ZnSi2B12 in Pnma, No. 62, temperature: 300, grain: 20 by Boltzmann equation in PET-MAD, on a structure that the potential relaxed and DFT didn't → relative weight of the Wigner coherence term in κ_lat at 300 K (BTE with an ML interatomic potential) 13.84 %, relative weight of the four-phonon channel in the scattering of phonons that carry heat, from MLIP-based Boltzmann transport at 300 K 5.9 %, phonon mean free path at 50% cumulative lattice thermal conductivity at 300 K (BTE, machine-learning potential) 6.7 nm, MLIP lattice thermal conductivity in the a direction at 300 K from the phonon BTE 2.94 W/mK, lattice thermal conductivity κ_b at 300 K from BTE calculations with an ML potential 5.50 W/mK, lattice thermal conductivity κ_L in the c direction at 300 K from the phonon BTE with a machine learning interatomic potential 3.98 W/mK
GdAu3O6 in R-3, No. 148, (21-31) surface plane by DFT-r2SCAN (remark: may be polar) → surface formation energy 1.2 J/m²